Calculations on a free-standing (011) film of 6 cation layers cut from polar orthorhombic (Pca21) Hf0.5Zr0.5O2 (polar axis c, Hf and Zr in alternate planes, with 3 H2O taken up on each face and 1 × (H⁺ taken off on the positive face and H⁺ added on the negative face) per 37 Å² cell) with r2SCAN on r2SCAN+rVV10 geometries (remark: not checked against measurements; the bare film is only metastable) yield a H2O uptake energy per cell with respect to the clean slab (negative values favor uptake) of -9.449 eV.
Calculations on an unsupported (010) nanosheet comprising 6 cationic layers of orthorhombic Pca21-ZrO2 (polar axis along c, 4 H2O adsorbed on each surface per 27 Å² cell) with HSE06 on r2SCAN+rVV10 geometries (remark: the same calculation in r2SCAN+rVV10 missed its lab check; the bare film is only metastable) yield an adsorption energy per H2O relative to the bare film (negative if favorable) of -1.007 eV.
Calculations on an isolated slab with 8 metal-atom layers built from bulk P42/nmc HfO2 in the (112) orientation (top and bottom surfaces each with 3 H2O added per 36 Å², Miller indices of the 3.6 × 3.6 × 5.2 Å cell) with r2SCAN on r2SCAN+rVV10 geometries (remark: the same calculation in r2SCAN+rVV10 missed its lab check; the bare film is only metastable; it may have no barrier to the lower form; only metastable) yield an adsorption energy per H2O relative to the bare film (negative if favorable) of -1.567 eV.